{"compound": "ScTeSe", "space_group": "Cmcm, orthorhombic", "method": "r²SCAN+rVV10", "elastic stiffness constant C11 [GPa]": 83.6, "elastic stiffness constant C12 [GPa]": 30.5, "elastic stiffness constant C13 [GPa]": 25.1, "elastic stiffness constant C22 [GPa]": 81.1, "elastic stiffness constant C23 [GPa]": 20.1, "elastic stiffness constant C33 [GPa]": 134}
{"compound": "La2PtCuSn4 intermetallic", "space_group": "Amm2, orthorhombic", "method": "r²SCAN", "interband part of Im ε(ω) at a photon energy of 0.5 eV": 51, "interband part of Im ε(ω) at a photon energy of 0.75 eV": 40, "interband part of Im ε(ω) at a photon energy of 1 eV": 37, "interband part of Im ε(ω) at a photon energy of 1.25 eV": 33, "interband part of Im ε(ω) at a photon energy of 1.5 eV": 26, "interband part of Im ε(ω) at a photon energy of 2 eV": 19}
{"compound": "VPdAl2", "space_group": "P4/mmm", "method": "r²SCAN", "vanadium 3d density of states at the Fermi energy per eV per vanadium atom": 0.66, "palladium 4d density of states at the Fermi energy per eV per palladium atom": 0.17, "aluminum 3p density of states at the Fermi energy per eV per aluminum atom": 0.25}
{"compound": "MnIr2Ga4 intermetallic", "space_group": "R-3m, rhombohedral", "method": "r²SCAN", "interband part of Im ε(ω) at a photon energy of 0.5 eV": 23, "interband part of Im ε(ω) at a photon energy of 0.75 eV": 25, "interband part of Im ε(ω) at a photon energy of 1 eV": 24, "interband part of Im ε(ω) at a photon energy of 1.25 eV": 31, "interband part of Im ε(ω) at a photon energy of 1.5 eV": 27, "interband part of Im ε(ω) at a photon energy of 2 eV": 15}
{"compound": "La2Au2In intermetallic", "space_group": "P4/mbm, tetragonal", "method": "r²SCAN", "shear modulus [GPa]": 24.8, "Young modulus [GPa]": 66.7, "Poisson's coefficient ν": 0.35, "crystallographic density D_x [g cm⁻³]": 9.77, "modulus of hydrostatic compression [GPa]": 72.5, "universal anisotropy factor A_U": 0.56}
{"compound": "LiCuNp2O2Te2", "space_group": "P-4m2, tetragonal", "method": "r²SCAN", "mean atomic volume [Å^3/atom]": 19.9}
{"compound": "LaAuPb intermetallic", "space_group": "P63/mmc, hexagonal", "method": "r²SCAN", "spectral position of the reflectivity minimum [nm]": 420, "reflectivity at the bottom of the spectral dip [%]": 41}
{"compound": "tantalum rhodium selenide (Ta2RhSe6)", "space_group": "C2/m, monoclinic", "method": "r²SCAN+rVV10", "rhodium 4d density of states at the Fermi energy per eV per rhodium atom": 0.63, "tantalum 5d density of states at the Fermi energy per eV per tantalum atom": 0.30, "selenium 4p density of states at the Fermi energy per eV per selenium atom": 0.17}
{"compound": "Sr3EuN2I2", "space_group": "P3m1, trigonal", "method": "HSE06", "theoretical smallest direct band-gap energy E_g,dir [eV]": 1.62}
{"compound": "HfNbCN", "space_group": "R3m, rhombohedral", "method": "r²SCAN", "mean atomic volume [Å^3/atom]": 11.5}
{"compound": "YbHgSn intermetallic", "space_group": "P63mc, hexagonal", "method": "r²SCAN", "N(E_F) with SOC [per eV per atom]": 0.44}
{"compound": "nickel manganese telluride (NiMn2Te4)", "space_group": "Fd-3m, cubic", "method": "r²SCAN", "V_zz at the Ni nucleus [×10²¹ V/m²]": 0.00, "V_zz at the Mn nucleus [×10²¹ V/m²]": 0.47, "EFG asymmetry parameter η at the Mn site": 0.00, "modulus of the manganese nuclear quadrupole coupling e²Qq/h [MHz]": 3.72, "Mn NQR frequency ν_NQR (highest line) [MHz]": 1.11, "V_zz at the Te nucleus [×10²¹ V/m²]": -0.72}